Simulation summary

r2SCAN+U run on MnAgF₆ (space group I4/mmm) finished: formation energy per atom = -2.02 eV atom⁻¹
r2SCAN+U run on TlPuAs₂O₈ (space group C2/m) finished: mean atomic volume = 17.6 Å3/atom
DFT (r2SCAN) run on AgCa₅O₆ (space group C2/m) finished: [101̄] hole mass = 0.84 m₀, [101] hole mass = 19 m₀, hole effective mass along [010] = 28 m₀
r2SCAN + SOC run on C₁₂H₃₆I₄O₆S₆Zn (space group R3̄) finished: valence-band spin-splitting energy = 0.00 meV, VB spin-splitting coefficient α = 0.00 eV Å, conduction-band spin splitting = 0.00 meV, spin-splitting coefficient α_CB = 0.00 eV Å
DFT (r2SCAN) run on CaWN3 (space group C2/m) finished: energy separation ΔE to the next valence band = 0.84 eV
hybrid DFT (HSE06) run on Sr4MgFe3O12 (space group Im-3m) finished: theoretical bandgap = 0.00 eV
DFT (r2SCAN) run on LaHfPd4Al2 (space group P-6m2) finished: occupation n_4d per Pd atom = 9.2, mean energy of the filled palladium 4d states measured from the Fermi level = -3.76 eV, occupation n_3p per Al atom = 2.2, mean energy of the filled aluminum 3p states measured from the Fermi level = -3.01 eV
r2SCAN+rVV10 shifted to the HSE06 gap run on SnTeSe (space group C2/m) finished: theoretical absorption edge offset above E_g = 0.39 eV, E_onset (direct absorption, α = 10/μm) = 1.42 eV, direct absorption coefficient at 589 nm = 36 per μm, ideal solar cell efficiency for a 0.5 μm thick absorber with direct absorption only = 5.0 %
DFT (r2SCAN) run on wurtzite beryllium telluride (space group P6₃mc) finished: average atomic basin volume of beryllium from Bader analysis = 3.0 Å3, average atomic basin volume of tellurium from Bader analysis = 42.3 Å3
r2SCAN+rVV10 run on C₄H₄O₂ (space group P2₁) finished: formation energy per atom = -0.28 eV atom⁻¹
r2SCAN shifted to the HSE06 gap run on rubidium gadolinium bis(molybdate) (space group P3̄m1) finished: n_∞ = 1.79, clamped-ion dielectric permittivity ε(∞) = 3.20, refractive index at a wavelength of 589 nm = 1.83, Δn(λ → ∞) = 0.041, optical anisotropy Δn (589 nm) = 0.042, V_d = 30
DFT (r2SCAN) run on TlMg₃Li₆ (space group P2₁/m) finished: 400–700 nm absorption cross section per volume of a sphere in water in the small-particle limit = 20 μm²/μm³, 700–1350 nm absorption cross section per volume of a sphere in water in the small-particle limit = 3.6 μm²/μm³
r2SCAN+U run on FeCaBaF₇ (space group P2₁/c) finished: Fe–F nearest-neighbor distance = 1.89 angstrom, Ca–F nearest-neighbor distance = 2.20 angstrom, Ba–F nearest-neighbor distance = 2.60 angstrom
DFT (r2SCAN) run on GaAu₁₁Ca (space group C2/m) finished: Au–Ga nearest-neighbor distance = 2.55 angstrom, smallest gold–gold separation d_min = 2.74 angstrom, Ca–Au nearest-neighbor distance = 3.32 angstrom
DFT (r2SCAN) run on In₂Au₂Sr (space group Pnma) finished: B_0 = 64 GPa
r2SCAN+rVV10 run on CdCu₂GeTe₂Se₂ (space group Fmm2) finished: elastic shear modulus = 22.9 GPa, modulus of elasticity = 60.9 GPa, negative ratio of transverse to axial strain = 0.33, calculated density = 5.93 g/cm^3, bulk modulus B = 59.5 GPa, A^U = 0.89
r2SCAN+U run on MgMn2(PO4)2F2 (space group P1) finished: hull distance = 74 meV/atom, calculated density = 3.40 g/cm^3
r2SCAN+rVV10 run on NH₄CsI₂ (space group I4₁/amd) finished: hull distance = 36 meV/atom, cohesive energy per atom = 3.02 eV atom⁻¹, calculated density = 3.25 g/cm^3, DFT+SOC formation energy = -0.783 eV atom⁻¹
r2SCAN+U run on Mn₂YBaO₆ (space group C2/m) finished: fractional change in magnetic moment per fractional change in volume = 0.52, bulk modulus B = 165 GPa
DFT (r2SCAN) run on NiCuZn2 (space group P4/mmm) finished: mean atomic volume = 12.0 Å3/atom
DFT (r2SCAN) run on Pd₆CrMo (space group P4/mmm) finished: formation energy per atom = -0.10 eV atom⁻¹
hybrid DFT (HSE06) run on LaAg₂KCl₆ (space group R3) finished: theoretical E_g (direct) = 3.96 eV, theoretical SOC-corrected band gap = 3.91 eV
r2SCAN+rVV10 run on Bi₄Zn₃Ba₂ (space group Cmce) finished: electric field gradient V_zz at Ba = -2.19 ×10²¹ V/m², asymmetry parameter η of the Ba EFG tensor = 0.10, abs(C_Q) for Ba = 12.5 MHz, max. NQR freq. (Ba) = 6.25 MHz
DFT (r2SCAN) run on BiSc₆As₂S₃ (space group C2/m) finished: elastic stiffness constant C44 = 80.4 GPa, elastic stiffness constant C55 = 49.8 GPa, elastic stiffness constant C66 = 49.0 GPa, elastic stiffness constant C15 = 12.8 GPa, elastic stiffness constant C25 = -9.1 GPa, elastic stiffness constant C35 = -7.7 GPa